Computed values

Ni3Si4 (C2/m), (001) surface, 17.9 Å film by DFT (LDA) -> near-Fermi-level density of states (DOS, window half-width ≈ 0.2 eV) 0.314 states/eV per atom
Ba2CuPoO6 (#225), neutral V_Po, 40-atom cell, chemical potentials of the pure elements by DFT-r2SCAN (remark: doubtful) -> formation energy 7.57 eV
Cs3K3H4F2 (C2) by SCAN+rVV10 -> average volume per atom 25.1 Å3/atom
SnPb2Mg2Se2Te3 (Imm2) by TASK -> theoretical bandgap energy 1.39 eV
V2WSi6 (#21), neutral vanadium on the Si site (10-fold site), 36-atom supercell by DFT-r2SCAN -> mean radial shift ⟨Δr⟩ of the defect's first neighbours (negative if inward) 0.004 Å, largest displacement of a host atom 0.048 Å
In2Ga5Sb7 (P1), neutral Li interstitial, 28-atom cell, from the pure elements by optB86b-vdW (remark: doubtful: it includes the strain energy of another functional's geometry) -> formation energy -0.26 eV
Ag8Sn3 (#12), (100)-oriented surface, 9.1-Å-thick slab by HISS -> theoretical bandgap energy 0.00 eV
Pt6Ni2Al (#12), (001)-oriented surface, 7.7-Å-thick slab by r2SCAN+rVV10 -> work function 5.21 eV
MoPd12 (#204) by DFT-PBEsol -> bulk elastic modulus 191 GPa
Ca2Mg3Ir (#194), (10-10)-oriented surface, 10.2-Å-thick slab by DFT-HSE06 (remark: doubtful: it includes the strain energy of another functional's geometry) -> γ_surf 0.68 J m-2
ZrTi2MoN2 (#10), C_N (next to 4 Ti and 2 Zr), 1 of 8 replaced by DFT-PBEsol -> energy of substitution 2.30 eV
SrPt2SnAs (P21/m), (010) surface, 6.7 Å film by DFT-HSE06 -> near-Fermi-level density of states (DOS, window half-width ≈ 0.2 eV) 0.389 states/eV per atom
NiHfAs2 (#129), (100)-oriented surface, 9.5-Å-thick slab by r2SCAN-L (remark: doubtful: it includes the strain energy of another functional's geometry) -> γ_surf 1.17 J m-2
AuCu2In4, (100) film, about 11 Å thick (on the ordered crystal's own axes), with Ag for the outermost In by DFT-r2SCAN -> work function 4.07 eV
keithconnite (Pd20Te7) by TM -> near-Fermi-level density of states (DOS, window half-width ≈ 0.4 eV) 0.459 states/eV per atom
Ca2Zn3In (#8), (010)-oriented surface, 6.8-Å-thick slab by DFT-PBEsol -> near-Fermi-level density of states (DOS, window half-width ≈ 0.2 eV) 0.576 states/eV per atom
Al4CO4 (#36), Nb_Al (site 3 of 3), Nb doping level: 12.5% by DFT-PBEsol (remark: doubtful: differences from other cells or methods may come from unequal k-meshes, smearings or other settings) -> largest single-site spin moment (m_max) 0.805 Bohr magnetons
In5P4As (#82) by HLE16 -> theoretical minimum direct band gap 0.952 eV
Rh2AsBi (P21/c), neutral As-on-Bi antisite, 32-atom cell by DFT-r2SCAN -> near-Fermi-level density of states (DOS, window half-width ≈ 0.4 eV) 0.523 states/eV per atom
Zr2MoSi6 (#21), neutral Mo_Si (next to 1 Mo, 5 Si and 4 Zr), 36-atom supercell by DFT (LDA) -> near-Fermi-level density of states (DOS, window half-width ≈ 0.4 eV) 0.372 states/eV per atom
HfTaMn2 (#123) by DFT-PBEsol -> bulk elastic modulus 213 GPa
BSi2P (#122), (110)-oriented surface, 5.3-Å-thick slab by DFT (LDA) -> work function 4.95 eV
BaSrZn2SiSn (#156), neutral Zn_i, 24-atom supercell by HSEsol -> near-Fermi-level density of states (DOS, window half-width ≈ 0.4 eV) 0.256 states/eV per atom
NbWSnS6 (#8), ultrathin sheet, thickness 1 layer by HSE06+D3(BJ) -> work function 5.94 eV
AlSnS2 (#166), neutral V_Al, 28-atom cell, chemical potentials of the pure elements by DFT-r2SCAN -> formation energy 3.41 eV
AgGaSTe (#24), Se_Te, 1 of 8 replaced by mBEEF -> theoretical largest gap near E_F 1.014 eV, theoretical occupied-unoccupied gap 1.014 eV
Rb2CaCdF6 (#225) by DFT-HSE06 -> theoretical largest gap near E_F 7.183 eV, theoretical occupied-unoccupied gap 7.183 eV
CaLaS2 (#123), (110)-oriented surface, 8.6-Å-thick slab by DFT-PBEsol (remark: doubtful) -> near-Fermi-level density of states (DOS, window half-width ≈ 0.2 eV) 0.327 states/eV per atom
Mn2PdPtTe8 (#12) by PBEsol+DMFT -> theoretical bandgap energy 0.00 eV
Ca4Ir (#141), (001)-oriented surface, 8.1-Å-thick slab by DFT-PBEsol -> work function 2.77 eV
Ti2Nb2C3 (P-1) by DFT (LDA) -> near-Fermi-level density of states (DOS, window half-width ≈ 0.4 eV) 0.403 states/eV per atom
BaMnWO6 (#149), (11-20)-oriented surface, 10.2-Å-thick slab by DFT-HSE06 -> γ_surf 0.80 J m-2